DFT results

| Compound | Symmetry | System | Functional | Remark | Result | lab value |
|---|---|---|---|---|---|---|
| C15 TaV2 | - | Cd at the Ta position, 1 in 8 | optB88-vdW | doubtful: it includes the strain energy of another functional's geometry | substitution energy 1.61 eV | - |
| GaAlPSb | P2/m | neutral Ga monovacancy, 32-atom cell, from the pure elements | optB88-vdW | doubtful: it includes the strain energy of another functional's geometry | formation energy 0.56 eV | - |
| Na2LiCoH6 | P-3m1 | (11-20) surface plane, 5.0 Å film | r2SCAN+rVV10 | - | calculated bandgap 2.55 eV | - |
| Ga2SeS | Pm | 2D slab, 1 layer | rVV10 | - | calculated bandgap 1.86 eV | - |
| alpha-cristobalite SiO2 | P41212 | (001) surface, 7.0 Å film | HSE06 | - | ionization potential (IP) 9.29 eV | SiO2 (amorphous): ionisation energy = 9.4 eV |
| PdSe | R3m | (11-20) surface, 21.2 Å film | GGA-PBEsol | - | work function Φ 5.10 eV | - |
| Pt2PdIn4 | R-3m | (10-11) surface plane, 7.2 Å film | LDA | - | work function Φ 4.36 eV | - |
| Bi5Sb7 | - | (010) thin film, about 13 Å thick ({11-20} on the underlying hexagonal axes) | HSE06 | - | calculated bandgap 0.30 eV | - |
| Ba3Ga4Si2 | C2/m | neutral Si monovacancy, 27-atom cell | r²SCAN | - | average nearest-neighbor outward relaxation at the defect site 0.065 Å; largest displacement magnitude among host-lattice atoms 0.083 Å | - |
| Cs4HClBr2 | P2/m | Te at the Cl position, 1 in 4 | SevenNet-l3i5+D3(BJ) (machine-learned potential) | - | substitution energy 3.06 eV | - |
| RbAgHgSe2 | C2/m | Cd at the Ag position, 1 in 6 | rMS-RPBEl | - | calculated width of the largest electronic gap close to E_F 0.307 eV; calculated E_gap (HOMO-LUMO) 0.000 eV | - |
| Sc2TaB2 | C2/c | - | HSEsol | - | cell volume per atom 16.0 Å3/atom | - |
| BaNbNiAs2 | I-4m2 | - | BLYP | - | density of electronic states g(E) within roughly 0.4 eV on either side of the Fermi level 0.716 states/eV per atom | - |
| PtSiSb | Pbca | neutral Sb-on-Pt antisite, 24-atom cell | r²SCAN | - | average nearest-neighbor outward relaxation at the defect site 0.203 Å; largest displacement magnitude among host-lattice atoms 0.301 Å | - |
| TiTa5Al2C4 | P-3m1 | V substituting for Ta (site 2 of 3), 1 in 20 | MACE-MPA-0 (machine-learned potential) | - | substitution energy 0.05 eV | - |
| MgYAl | P63/mmc | - | PET-OMAD-S (machine-learned potential) | - | cell volume per atom 22.3 Å3/atom | - |